| Crystal | Space group | System | Method | Remark | Result |
|---|---|---|---|---|---|
| BaSrCa4La2Ni2 | I4/mmm | - | WC | - | density of electronic states g(E) within roughly 0.4 eV on either side of the Fermi level 0.971 states/eV per atom |
| monoclinic Zn2Sn2AsBiSb2 | C2, No. 5 | - | r²SCAN | - | density of electronic states g(E) within roughly 0.4 eV on either side of the Fermi level 0.044 states/eV per atom; highest zone-center phonon frequency of the computed cell 225.5 1/cm; ΔE_mix vs. C2 Zn2Sn2AsSb3 and C2 Zn2Sn2AsBi3 -1.798 meV atom⁻¹ |
| monoclinic LaYSc2Au4Si4 | C2/m, No. 12 | - | r2SCAN+SOC | - | density of electronic states g(E) within roughly 0.4 eV on either side of the Fermi level 0.429 states/eV per atom |
| monoclinic Cu3AuAg | C2/c, No. 15 | - | r²SCAN | - | density of electronic states g(E) within roughly 0.4 eV on either side of the Fermi level 0.270 states/eV per atom; highest zone-center phonon frequency of the computed cell 224.9 1/cm |
| orthorhombic BaCaIrAgN | Imma, No. 74 | - | r²SCAN | - | density of electronic states g(E) within roughly 0.4 eV on either side of the Fermi level 0.370 states/eV per atom; highest zone-center phonon frequency of the computed cell 848.2 1/cm; ΔE_mix vs. P4/mmm Ba2IrAgN and P4/mmm Ca2IrAgN 66.20 meV atom⁻¹ |
| monoclinic SrTaP2O8 | C2/m, No. 12 | in the unit cell of SrVP2O8 | TASK | - | density of electronic states g(E) within roughly 0.4 eV on either side of the Fermi level 0.226 states/eV per atom |
| hexagonal Ta2VN3 | P-62c, No. 190 | - | r²SCAN | - | density of electronic states g(E) within roughly 0.4 eV on either side of the Fermi level 0.252 states/eV per atom |
| orthorhombic LaAu2Cd2 | Fmmm, No. 69 | - | OFR2 | - | density of electronic states g(E) within roughly 0.4 eV on either side of the Fermi level 0.526 states/eV per atom |
| rhombohedral Pb3Ge11 | R3m, No. 160 | - | SOGGA | - | density of electronic states g(E) within roughly 0.4 eV on either side of the Fermi level 0.149 states/eV per atom |
| rhombohedral Fe3Mo3Ge2 | R32, No. 155 | - | PBEsol | doubtful: two programs disagree under PBEsol | density of electronic states g(E) within roughly 0.4 eV on either side of the Fermi level 0.963 states/eV per atom; ΔE_mix vs. Pm-3n Fe3Ge and Pm-3n Mo3Ge 154.1 meV atom⁻¹ |
| fcc zirconium | - | - | PBEsol+SOC | - | density of electronic states g(E) within roughly 0.4 eV on either side of the Fermi level 1.419 states/eV per atom |
| trigonal VWP2 | P-3m1, No. 164 | - | r2SCAN+SOC | - | density of electronic states g(E) within roughly 0.4 eV on either side of the Fermi level 0.425 states/eV per atom |
| half-Heusler ZrRuSb | - | - | PBEsol | - | density of electronic states g(E) within roughly 0.4 eV on either side of the Fermi level 1.100 states/eV per atom; highest zone-center phonon frequency of the computed cell 211.8 1/cm |
| hexagonal copper monosulfide (CuS) | P63mc, No. 186 | (0001) plane strained biaxially by +1.2% | HSE06 | - | density of electronic states g(E) within roughly 0.4 eV on either side of the Fermi level 0.654 states/eV per atom; energy relative to the unstrained structure 1.718 meV atom⁻¹; avg. in-plane stress (+ = tension) 1.046 GPa |
| tetragonal ordered Ag2In0.5Ga0.5O4 | I-4, No. 82 | - | r²SCAN | - | density of electronic states g(E) within roughly 0.4 eV on either side of the Fermi level 0.470 states/eV per atom; highest zone-center phonon frequency of the computed cell 555.5 1/cm |
| orthorhombic LaAgZnGa2 | F222, No. 22 | - | LDA | - | density of electronic states g(E) within roughly 0.4 eV on either side of the Fermi level 0.432 states/eV per atom |
| tetragonal BaSr2InO | P4/mmm, No. 123 | - | PBEsol | - | density of electronic states g(E) within roughly 0.4 eV on either side of the Fermi level 0.653 states/eV per atom |
| L10-ordered IrMn | - | +0.75% strain applied along the [001] axis | LDA | - | density of electronic states g(E) within roughly 0.4 eV on either side of the Fermi level 1.093 states/eV per atom; maximum atom-resolved spin moment 2.218 μ_B |
| gamma′-Co3Al | - | - | PBEsol+SOC | - | density of electronic states g(E) within roughly 0.4 eV on either side of the Fermi level 1.499 states/eV per atom; maximum atom-resolved spin moment 1.320 μ_B; largest absolute orbital contribution to an atom's magnetic moment 0.105 μ_B |
| Ga5AlN4Sb2 | P3m1 | - | r²SCAN | doubtful | density of electronic states g(E) within roughly 0.4 eV on either side of the Fermi level 0.207 states/eV per atom |
| monoclinic CuAgBr2Cl2 | C2, No. 5 | - | OFR2 | not the ground state | density of electronic states g(E) within roughly 0.4 eV on either side of the Fermi level 0.671 states/eV per atom; maximum atom-resolved spin moment 0.003 μ_B |
| tetragonal Ca2ScAg3 | P4/mmm, No. 123 | - | r²SCAN | - | density of electronic states g(E) within roughly 0.4 eV on either side of the Fermi level 0.683 states/eV per atom |
| orthorhombic ordered Hf0.25Zr0.75Ag2 | Immm, No. 71 | in the unit cell of HfZr3Pd8 | PBEsol | - | density of electronic states g(E) within roughly 0.4 eV on either side of the Fermi level 0.463 states/eV per atom |
| orthorhombic Ca2Co4B4ON | Cmmm, No. 65 | -1.2% strain applied along the [100] axis | r²SCAN | - | density of electronic states g(E) within roughly 0.4 eV on either side of the Fermi level 0.496 states/eV per atom; energy relative to the unstrained structure 1.496 meV atom⁻¹; σ_uniaxial (tensile > 0) -4.059 GPa |